Fr₂Rb₄IBr₅ (space group C2/m, #12) by HSE06 (remark: doubtful: it includes the strain energy of another functional's geometry) => E_mix (ref. FrRb₂Br₃ and FrRb₂I₃, both P3̄m1) 3.760 meV atom⁻¹